r²SCAN+rVV10 gives the reaction [C2H3O2]* + Hf(MeCp)2Me(OMe) → Me* + [C2H3O2]Hf(MeCp)2(OMe)* (Hf(MeCp)2Me(OMe) = methoxo(methyl)bis(methylcyclopentadienyl)hafnium) at a full inhibitor layer of acetic acid (bound by AcOH → C2H3O2* + ½ H2; 7.6 per nm²), less one molecule per cell, on bare Ru(0001) (1.57 nm² cell) (remark: not checked against measurements) a reaction energy from the separated reactants to the adsorbed products of -1.25 eV. r²SCAN+rVV10//rev-vdW-DF2 predicts that the reaction MoOI3* → MoI3* + O* on Mo(110) (remark: this method puts whole depositions too far uphill; a bond is so stretched that an adsorbate may be little more than its pieces) has a reaction energy with each species adsorbed separately of -0.45 eV.